First-principles data

## monoclinic hafnium dioxide in P2₁/c, Fe_Hf defect, charge -2, spin 2, about C1 symmetry, nucleus: O with 2 Hf at 1.98 to 2.05 Å and 1 Fe at 2.09 Å, 2.09 Å from the atom with the most spin
DD-PBE0 on HSE06 geometries results
a_iso(¹⁷O): -10.1 MHz
¹⁷O axial hyperfine parameter b with A∥ = a + 2b: -1.53 MHz
¹⁷O quadrupolar coupling constant CQ: -0.94 MHz
integrated spin magnetization in the atom's Voronoi volume: 0.039 electrons

## α-quartz SiO2 in P3221, C on O's site next to Ga on Si's site, charge 0, spin 1/2, about C1 symmetry, nucleus: O with 1 Si at 1.60 Å and 1 Ga at 1.77 Å, 3.08 Å from the atom with the most spin
PBEsol on HSE06 geometries results
a_iso(¹⁷O): -3.42 MHz
¹⁷O axial hyperfine parameter b with A∥ = a + 2b: -1.90 MHz
¹⁷O quadrupolar coupling constant CQ: -4.45 MHz
integrated spin magnetization in the atom's Voronoi volume: 0.011 electrons

## A-lanthanum(III) oxide, V_O–V_O pair, charge -2, spin 1, on the O site with 6 La at a mean 2.73 Å and the O site with 4 La at a mean 2.39 Å, about Cs symmetry, nucleus: O with 4 La at 2.32 to 2.43 Å, 4.58 Å from the atom with the most spin, mean of 2 alike
PBEsol on HSE06 geometries results
a_iso(¹⁷O): -0.14 MHz
¹⁷O axial hyperfine parameter b with A∥ = a + 2b: -1.51 MHz
¹⁷O quadrupolar coupling constant CQ: 0.90 MHz
integrated spin magnetization in the atom's Voronoi volume: 0.044 electrons

## cubic Y2O3 in Ia-3, vacancy of O next to a vacancy of O, charge +1, spin 1/2, about C2 symmetry, nucleus: O with 4 Y at 2.18 to 2.35 Å, 5.45 Å from the atom with the most spin, mean of 2 alike
DD-PBE0 on HSE06 geometries results
a_iso(¹⁷O): -6.03 MHz
¹⁷O axial hyperfine parameter b with A∥ = a + 2b: -0.93 MHz
¹⁷O quadrupolar coupling constant CQ: -0.74 MHz
integrated spin magnetization in the atom's Voronoi volume: 0.006 electrons

## beta-gallia, Gaᵢ defect, charge +2, spin 1/2, about Cs symmetry, nucleus: O with 3 Ga at 1.85 to 1.98 Å, 2.94 Å from the atom with the most spin, mean of 2 alike
DD-PBE0 on HSE06 geometries results
remark: this charge is never the stable one
a_iso(¹⁷O): -88.7 MHz
¹⁷O axial hyperfine parameter b with A∥ = a + 2b: -13.3 MHz
¹⁷O quadrupolar coupling constant CQ: 5.89 MHz
integrated spin magnetization in the atom's Voronoi volume: 0.087 electrons

## monoclinic zirconium oxide in P2₁/c, Cu_Zr defect, charge -2, spin 1/2, about C1 symmetry, nucleus: O with 1 Cu at 2.10 Å and 3 Zr at 2.14 to 2.26 Å, 2.1 Å from the atom with the most spin
r2SCAN on HSE06 geometries results
remark: in a test radical the isotropic part was over 25% off the all-electron value
a_iso(¹⁷O): -46.5 MHz
¹⁷O axial hyperfine parameter b with A∥ = a + 2b: -14.3 MHz

## HfSiO4 in I41/amd, vacancy of O next to interstitial H, charge 0, spin 1/2, about Cs symmetry, nucleus: O with 1 Si at 1.62 Å and 2 Hf at 2.10 to 2.25 Å, 5.74 Å from the atom with the most spin
r2SCAN on HSE06 geometries results
remark: this charge is never the stable one; in a test radical the isotropic part was over 25% off the all-electron value
a_iso(¹⁷O): -22.5 MHz
¹⁷O axial hyperfine parameter b with A∥ = a + 2b: -1.08 MHz

## β-silicon nitride, O_N–P_Si pair, charge +1, spin 1/2, on the N site with 3 Si at a mean 1.73 Å, about Cs symmetry, nucleus: O with 2 Si at 1.65 Å, part of the defect, 3.04 Å from the atom with the most spin
HSE06 hybrid DFT results
remark: this charge is never the stable one
a_iso(¹⁷O): 0.55 MHz
¹⁷O axial hyperfine parameter b with A∥ = a + 2b: -0.13 MHz
¹⁷O quadrupolar coupling constant CQ: -5.53 MHz
quadrupolar asymmetry parameter ηQ: 0.30
integrated spin magnetization in the atom's Voronoi volume: -0.001 electrons

## rutile titania in P4₂/mnm, Fe_Ti defect, charge +1, spin 3/2, about C2v symmetry, nucleus: O with 2 Ti at 1.91 Å and 1 Fe at 2.04 Å, 2.04 Å from the atom with the most spin
DD-PBE0 on HSE06 geometries results
remark: this charge is never the stable one; the ground state is unsure
a_iso(¹⁷O): -0.53 MHz
¹⁷O axial hyperfine parameter b with A∥ = a + 2b: 0.69 MHz
¹⁷O quadrupolar coupling constant CQ: -4.11 MHz
integrated spin magnetization in the atom's Voronoi volume: -0.014 electrons

## alpha-aluminium oxide, C_Al defect, charge +2, spin 1/2, about C1 symmetry, nucleus: O with 4 Al at 1.88 to 2.04 Å, 2.44 Å from the atom with the most spin
HSE06 hybrid DFT results
a_iso(¹⁷O): -23.4 MHz
¹⁷O axial hyperfine parameter b with A∥ = a + 2b: -27.1 MHz
¹⁷O quadrupolar coupling constant CQ: -1.06 MHz
quadrupolar asymmetry parameter ηQ: 0.89
integrated spin magnetization in the atom's Voronoi volume: 0.155 electrons
spin-up minus spin-down s occupation in the atom's PAW sphere: 0.004 electrons

## quartz-type germanium oxide, N_O defect, charge 0, spin 1/2, about C1 symmetry, nucleus: O with 2 Ge at 1.74 to 1.75 Å, 2.98 Å from the atom with the most spin
DD-PBE0 on HSE06 geometries results
a_iso(¹⁷O): -0.78 MHz
¹⁷O axial hyperfine parameter b with A∥ = a + 2b: -3.04 MHz
¹⁷O quadrupolar coupling constant CQ: -7.63 MHz
integrated spin magnetization in the atom's Voronoi volume: 0.015 electrons

## HfZrO4 in Pc, C on O's site, polar orthorhombic phase, Hf and Zr in alternate (001) planes, charge +3, spin 1/2, on the O site with 2 Hf and 2 Zr at a mean 2.19 Å, about C1 symmetry, nucleus: O with 2 Zr at 2.12 to 2.30 Å and 2 Hf at 2.12 to 2.33 Å, 2.76 Å from the atom with the most spin
r2SCAN on HSE06 geometries results
remark: in a test radical the isotropic part was over 25% off the all-electron value
a_iso(¹⁷O): -15.1 MHz
¹⁷O axial hyperfine parameter b with A∥ = a + 2b: -4.90 MHz